Calculated properties

r2SCAN+rVV10 run on initially bare Al(110), after adsorbing 1.1 Br per nm², 0.90 nm² cell finished: broken backbonds per supercell = 0.0